DFT results

## MgAg<sub>6</sub>Bi [P-6m2], neutral vacancy on the silver sublattice (site 1 of 2), 24-site supercell
vdW-DF-cx results
DOS within ~0.4 eV of E<sub>F</sub>: 0.343 states/eV per atom

## Ca<sub>4</sub>IrZn [C2/c]
PBEsol results
DOS within ~0.4 eV of E<sub>F</sub>: 0.612 states/eV per atom

## MgSc<sub>4</sub>PtCu<sub>2</sub> [R-3m], neutral vacancy on the scandium sublattice (8-fold site), 32-site supercell
r2SCAN+SOC results
DOS within ~0.4 eV of E<sub>F</sub>: 0.729 states/eV per atom

## IrWO5 [Pm]
r2SCAN+SOC results
DOS within ~0.4 eV of E<sub>F</sub>: 0.256 states/eV per atom

## ZrAuAl<sub>2</sub> [P4/mmm], gold-site palladium, 1-in-8 replacement
PBEsol results
DOS within ~0.4 eV of E<sub>F</sub>: 0.407 states/eV per atom

## RhCo<sub>2</sub>Al<sub>4</sub> [R-3m], neutral vacancy on the rhodium sublattice, 28-site supercell
BEEF-vdW results
DOS within ~0.4 eV of E<sub>F</sub>: 0.619 states/eV per atom

## A15 Nb<sub>3</sub>Si, silicon-site arsenic, 1-in-8 replacement
PBEsol results
DOS within ~0.4 eV of E<sub>F</sub>: 1.038 states/eV per atom

## HfTiMoCu [P4mm], neutral Mo-on-Hf antisite, 32-atom cell
r2SCAN+SOC results
DOS within ~0.4 eV of E<sub>F</sub>: 0.875 states/eV per atom